Calculated properties

compound & case & theory & remark & result \\
\hline
gas-phase ligand-exchange reaction WH(O)F$_3$ + SiH$_4$ → WH$_2$(O)F$_2$ + SiH$_3$F & - & r2SCAN-D4//ωB97X-D3(BJ) & not checked against measurements & H(products) − H(reactants) at 298 K 8.5 kJ/mol \\
protonolysis reaction RuCl2(CO)3(g) + HCOOH(g) → Ru(HCOO)Cl(CO)3(g) + HCl(g) & - & PBE0-D3(BJ)//ωB97X-D3(BJ) & the same calculation in ωB97M-V missed its lab check on transition metals' reaction enthalpies & H(products) − H(reactants) at 298 K -30.6 kJ/mol \\
gas-phase protolysis TiCpCl3 + N2H4 → Ti(NH2NH)CpCl2 + HCl & - & CCSD(T)//ωB97X-D3(BJ) & the same calculation in ωB97M-V missed its lab check on transition metals' reaction enthalpies & H(products) − H(reactants) at 298 K 9.4 kJ/mol \\
gas-phase abstraction Ir(MeCp)(chd) + F → Ir(cyclo[C(CH2)CHCHCHCH])(chd) + HF & chd: 1,3-cyclohexadiene & ωB97M-V//ωB97X-D3(BJ) & this method missed its lab check on transition metals' reaction enthalpies & H(products) − H(reactants) at 298 K -171.4 kJ/mol; Gibbs free energy change for the reaction at 100 °C and 1 bar -177.5 kJ/mol; Gibbs free energy change for the reaction at 200 °C and 1 bar -179.4 kJ/mol; Gibbs free energy change for the reaction at 300 °C and 1 bar -181.3 kJ/mol; Gibbs free energy change for the reaction at 400 °C and 1 bar -183.4 kJ/mol \\
gas-phase reaction Ta(CH$_3$)Cl$_2$F$_2$ + HF → TaCl$_2$F$_3$ + CH$_4$ & - & r2SCAN-D4//ωB97X-D3(BJ) & the same calculation in ωB97M-V missed its lab check on transition metals' reaction enthalpies & H(products) − H(reactants) at 298 K -171.3 kJ/mol \\
gas-phase reaction MoCp2 + Si(OH)(OSiH3)3 → MoH(OSi(OSiH3)3)Cp2 & second reactant: a molecular model of a lone silanol; surface modeled: silica & r2SCAN-D4//ωB97X-D3(BJ) & not checked against measurements & H(products) − H(reactants) at 298 K -143.1 kJ/mol \\
gas-phase oxidative addition of CH$_4$ to Co(CO)$_3$ to form CoH(CH$_3$)(CO)$_3$ & - & r2SCAN-D4//ωB97X-D3(BJ) & the same calculation in ωB97M-V missed its lab check on transition metals' reaction enthalpies; a species has a lower, rearranged form & H(products) − H(reactants) at 298 K 61.6 kJ/mol \\
the gas-phase protolysis NiClI + HI → NiI2 + HCl & - & PBE0-D3(BJ)//ωB97X-D3(BJ) & the same calculation in ωB97M-V missed its lab check on transition metals' reaction enthalpies & H(products) − H(reactants) at 298 K -23.0 kJ/mol \\
gas-phase oxidative addition WCp2 + H2S → WHCp2(SH) & - & PBE0-D3(BJ)//ωB97X-D3(BJ) & the same calculation in ωB97M-V missed its lab check on transition metals' reaction enthalpies; strong spin-orbit coupling is left out & H(products) − H(reactants) at 298 K -195.8 kJ/mol \\
Ti(CH$_3$CH(CH$_3$)O)4(g) + CH$_3$OH(g) → Ti(CH$_3$CH(CH$_3$)O)3(CH$_3$O)(g) + CH$_3$CH(CH$_3$)OH(g) & - & r2SCAN-D4//ωB97X-D3(BJ) & the same calculation in ωB97M-V missed its lab check on transition metals' reaction enthalpies & H(products) − H(reactants) at 298 K 2.8 kJ/mol \\
the gas-phase addition CrO2Cl2 + HI → CrO(OH)Cl2I & - & PW6B95-D3(BJ)//ωB97X-D3(BJ) & not checked against measurements; hybrids probably favor this open-shell state too much & H(products) − H(reactants) at 298 K -52.4 kJ/mol \\
gas-phase ligand-exchange reaction TaH$_3$I$_2$ + BH$_3$ → TaH$_4$I + BH$_2$I & - & ωB97M-V//ωB97X-D3(BJ) & not checked against measurements & H(products) − H(reactants) at 298 K 111.2 kJ/mol; Gibbs free energy change for the reaction at 100 °C and 1 bar 106.1 kJ/mol; Gibbs free energy change for the reaction at 200 °C and 1 bar 104.1 kJ/mol; Gibbs free energy change for the reaction at 300 °C and 1 bar 101.9 kJ/mol; Gibbs free energy change for the reaction at 400 °C and 1 bar 99.6 kJ/mol \\
gas-phase ligand-exchange reaction ZrH$_2$Cl$_2$ + SiH$_4$ → ZrH$_3$Cl + SiH$_3$Cl & - & r2SCAN-D4//ωB97X-D3(BJ) & not checked against measurements & H(products) − H(reactants) at 298 K 138.4 kJ/mol \\
gas-phase reaction Al(CH$_3$)$_2$(NH$_2$) + NH$_3$ → Al(CH$_3$)(NH$_2$)$_2$ + CH$_4$ & - & ωB97M-V//ωB97X-D3(BJ) & - & H(products) − H(reactants) at 298 K -89.9 kJ/mol; Gibbs free energy change for the reaction at 100 °C and 1 bar -88.1 kJ/mol; Gibbs free energy change for the reaction at 200 °C and 1 bar -88.0 kJ/mol; Gibbs free energy change for the reaction at 300 °C and 1 bar -87.9 kJ/mol; Gibbs free energy change for the reaction at 400 °C and 1 bar -87.9 kJ/mol \\
gas-phase reaction Hf(CH3O)(MeCp)2(CH3) + cyclo[OSiH2OSiH2] → Hf(OSiH2OSiH2(cyclo[C(CH3)CHCHCHCH]))(CH3O)(MeCp)(CH3) & second reactant: a molecular model of a siloxane ring of two Si; surface modeled: silica & PBE0-D3(BJ)//ωB97X-D3(BJ) & not checked against measurements & H(products) − H(reactants) at 298 K -76.8 kJ/mol \\
gas-phase abstraction Ru(cymene)(chd) + CH3 → Ru(cyclo[CH2CHCHCHCHCH])(cymene) + CH4 & chd: 1,3-cyclohexadiene, cymene: p-cymene & r2SCAN-D4//ωB97X-D3(BJ) & the same calculation in ωB97M-V missed its lab check on transition metals' reaction enthalpies & H(products) − H(reactants) at 298 K -76.1 kJ/mol \\
gas-phase addition Mo((CH3)3CN)2Cl2 + HCl → Mo((CH3)3CNH)((CH3)3CN)Cl3 & - & r2SCAN-D4//ωB97X-D3(BJ) & not checked against measurements & H(products) − H(reactants) at 298 K -72.9 kJ/mol \\
the gas-phase protolysis MoCp2Cl2 + HI → MoCp2ClI + HCl & - & PW6B95-D3(BJ)//ωB97X-D3(BJ) & the same calculation in ωB97M-V missed its lab check on transition metals' reaction enthalpies & H(products) − H(reactants) at 298 K -26.0 kJ/mol \\
the gas-phase protolysis IrCl(CO)3 + (CH3)2NNH2 → Ir(CH3N(CH3)NH)(CO)3 + HCl & - & PBE0-D3(BJ)//ωB97X-D3(BJ) & the same calculation in ωB97M-V missed its lab check on transition metals' reaction enthalpies & H(products) − H(reactants) at 298 K 71.0 kJ/mol \\
homogeneous gas reaction MoI$_4$ + SiH$_2$ → Mo(SiH$_2$I)I$_3$ (bond insertion) & - & PBE0-D3(BJ)//ωB97X-D3(BJ) & the same calculation in ωB97M-V missed its lab check on transition metals' reaction enthalpies; the bond is only partly broken in the product & H(products) − H(reactants) at 298 K -226.1 kJ/mol \\
gas-phase oxidative addition of SiH$_2$Cl$_2$ to Ir(CH$_2$CHCH$_2$)(CO)$_2$ to form Ir(CH$_2$CHCH$_2$)(SiH$_2$Cl)Cl(CO)$_2$ & - & r2SCAN-D4//ωB97X-D3(BJ) & the same calculation in ωB97M-V missed its lab check on transition metals' reaction enthalpies; the path may end in a higher isomer of the product & H(products) − H(reactants) at 298 K -31.9 kJ/mol \\
gas-phase ligand-exchange reaction Al(C$_2$H$_5$)$_2$(CH$_3$) + Zn(C$_2$H$_5$)$_2$ → Al(C$_2$H$_5$)$_3$ + Zn(C$_2$H$_5$)(CH$_3$) & - & CCSD(T)//ωB97X-D3(BJ) & not checked against measurements & H(products) − H(reactants) at 298 K -0.7 kJ/mol \\
gas-phase abstraction Cu(P(CH3)3)Cp + Cl → Cu(P(CH2)(CH3)2)Cp + HCl & - & ωB97M-V//ωB97X-D3(BJ) & this method missed its lab check on transition metals' reaction enthalpies & H(products) − H(reactants) at 298 K -9.6 kJ/mol; Gibbs free energy change for the reaction at 100 °C and 1 bar -23.4 kJ/mol; Gibbs free energy change for the reaction at 200 °C and 1 bar -27.3 kJ/mol; Gibbs free energy change for the reaction at 300 °C and 1 bar -31.3 kJ/mol; Gibbs free energy change for the reaction at 400 °C and 1 bar -35.3 kJ/mol \\
oxo-transfer reaction Co(CH$_2$CHCH$_2$)(CO)$_2$ + N$_2$O → CoO(CH$_2$CHCH$_2$)(CO)$_2$ + N$_2$ in the gas phase & - & PBE0-D3(BJ)//ωB97X-D3(BJ) & the same calculation in ωB97M-V missed its lab check on transition metals' reaction enthalpies; a species has a lower, rearranged form & H(products) − H(reactants) at 298 K -29.6 kJ/mol \\